We ran PBEsol ΔSCF on r²SCAN+rVV10 geometries on a surface Zr atom (bonded to 6 O, and to F of the adsorbate; 1.6 Å below the adsorbate-free surface's top heavy atom) beside intact adsorbed octafluorocyclobutane on OH-terminated m-ZrO<sub>2</sub>(-111) (4.5 bridging OH nm⁻²) (adsorption density 0.75 nm⁻²) (remark: its lab check passed, but had no case like this; less sure for a transition metal in a compound) and found that its Zr 3d5/2 BE shift from the substrate signal is -0.20 eV.